First-principles data

NdPt2In7 (0 0 1) (I4/mmm, tetragonal) by r2SCAN+rVV10 -> E_surf 1.1 J/m²
Ti3Pd2 (0 0 1) (I4/mmm, tetragonal) by r2SCAN meta-GGA -> E_surf 1.9 J/m²
Hg2ZnTeSe2 (1 1 0) (Cmc21, orthorhombic) by r2SCAN+rVV10 -> E_surf 0.3 J/m²
Li2PtAl (1 1 0) (F-43m, cubic) by r2SCAN meta-GGA -> E_surf 1.1 J/m²
Na2MgCl4 (0 1 0) (Pbam, orthorhombic) by r2SCAN meta-GGA -> E_surf 0.3 J/m²
D019 Co3Pt (20-21) by r2SCAN meta-GGA -> E_surf 2.3 J/m²
CsTaTe3 (P63/mmc), (21-30) surface by r2SCAN+rVV10 -> E_surf 0.2 J/m²
TiCoSi (Pnma), (112) surface by r2SCAN meta-GGA -> E_surf 2.4 J/m²
TlInSe2 (10-14) (R-3m, rhombohedral) by r2SCAN+rVV10 -> E_surf 0.4 J/m²
BaZn(CO3)F2 (11-24) (P63/m, hexagonal) by r2SCAN meta-GGA -> E_surf 0.6 J/m²
ScTe (10-11) (P63/mmc, hexagonal) by r2SCAN meta-GGA -> E_surf 0.7 J/m²
antiperovskite Ca3BiN (2 1 0) (Pm-3m, cubic) by r2SCAN meta-GGA -> E_surf 1.1 J/m²
PON9 (P21/c), (10-1) surface by r2SCAN+rVV10 -> E_surf 0.1 J/m²
Hf2NiAl3 (10-11) (R-3m, rhombohedral) by r2SCAN meta-GGA -> E_surf 1.9 J/m²
LaRh3B2 (11-21) (P6/mmm, hexagonal) by r2SCAN meta-GGA -> E_surf 1.6 J/m²
NiP3 (3 0 1) (Im-3, cubic), spin polarisation off by r2SCAN meta-GGA -> E_surf 1.0 J/m²
K2CaBr4 (0 1 1) (Pbam, orthorhombic) by r2SCAN meta-GGA -> E_surf 0.2 J/m²
RbCaPS4 (0 1 0) (P21/m, monoclinic) by r2SCAN meta-GGA -> E_surf 0.2 J/m²
MgNi6As4 (30-31) (P-6m2, hexagonal), spin polarisation off by r2SCAN meta-GGA -> E_surf 1.0 J/m²
BaPd2InSn (1 0 2) (P4/nmm, tetragonal) by r2SCAN meta-GGA -> E_surf 0.8 J/m²
SrPdIn3 (0 1 0) (Pnma, orthorhombic) by r2SCAN meta-GGA -> E_surf 0.8 J/m²
Fe4Ni15Rh (1 0 0) (P4/mmm, tetragonal) by r2SCAN meta-GGA -> E_surf 2.5 J/m²
Ag2Au2In (1 1 2) (C2/m, monoclinic) by r2SCAN meta-GGA -> E_surf 0.8 J/m²
Mn5Co2 (0 0 1) (C2/m, monoclinic) by r2SCAN meta-GGA -> E_surf 2.2 J/m²